Relaxed structures from a DFT study of the reaction SiH2I2* → SiHI2* + H* on Si-terminated Mo3Si(110) precovered with 5.9 I per nm²

They can include metastable forms and reference structures, such as a clean host or a free molecule. Learned potentials proposed many of the starting structures, and made any amorphous part.

A slab (I8Mo48Si24), relaxed in rev-vdW-DF2 with the first 32 atoms held:
80
Lattice="11.9807 0 0 -3.9936 11.2955 0 0 0 22.5" pbc="T T F"
Si 5.99 0 6
Si 9.984 1.412 6
Si 1.997 2.824 6
Si 5.99 4.236 6
Si -1.997 5.648 6
Si 1.997 7.06 6
Si 5.99 8.472 6
Si -1.997 9.884 6
Mo 0.499 0.706 6.865
Mo 3.494 0.706 6.865
Mo -0.499 3.53 6.865
Mo 8.486 3.53 6.865
Mo 4.493 6.354 6.865
Mo 7.488 6.354 6.865
Mo 0.499 9.178 6.865
Mo 3.494 9.178 6.865
Mo 7.987 0.706 7.729
Mo 5.99 2.118 7.729
Mo 3.994 3.53 7.729
Mo 1.997 4.942 7.729
Mo 0 6.354 7.729
Mo -1.997 7.766 7.729
Mo 7.987 9.178 7.729
Mo 5.99 10.589 7.729
Mo 1.498 2.118 8.594
Mo 10.483 2.118 8.594
Mo 6.489 4.942 8.594
Mo 9.485 4.942 8.594
Mo 2.496 7.766 8.594
Mo 5.491 7.766 8.594
Mo -1.498 10.589 8.594
Mo 1.498 10.589 8.594
Si 3.993 1.417 9.438
Si 7.986 2.821 9.435
Si 0.001 4.238 9.435
Si 3.994 5.643 9.438
Si 7.978 7.066 9.445
Si -0.011 8.48 9.439
Si 4.005 9.875 9.439
Si -3.984 11.289 9.445
Mo 9.438 0.611 10.318
Mo 6.548 0.794 10.311
Mo 5.427 3.459 10.314
Mo 2.56 3.6 10.314
Mo 1.439 6.265 10.311
Mo -1.451 6.449 10.318
Mo -2.584 9.084 10.361
Mo 6.577 9.271 10.361
Mo 2.002 0.71 11.142
Mo -0.002 2.119 11.136
Mo 9.984 3.53 11.092
Mo 7.988 4.941 11.136
Mo 5.984 6.35 11.142
Mo 3.979 7.751 11.104
Mo 1.997 9.177 11.131
Mo 0.014 10.604 11.104
Mo 7.582 2.295 12.109
Mo 0.405 4.765 12.108
Mo -0.339 7.902 12.108
Mo 4.333 10.454 12.108
Mo 4.363 1.971 12.166
Mo 3.624 5.089 12.166
Mo 8.304 7.521 12.258
Mo 7.669 10.834 12.258
Si 6.019 0.062 12.688
Si 9.955 1.393 12.681
Si 2.056 2.91 12.68
Si 5.931 4.15 12.68
Si -1.968 5.666 12.681
Si 1.968 6.997 12.689
Si 5.978 8.493 12.685
Si -1.985 9.863 12.685
I 8.568 2.213 14.811
I -0.582 4.847 14.81
I -0.663 8.89 14.762
I 4.654 9.465 14.763
I 4.707 1.212 14.899
I 3.28 5.847 14.899
I 7.957 7.116 14.985
I -3.967 11.236 14.986
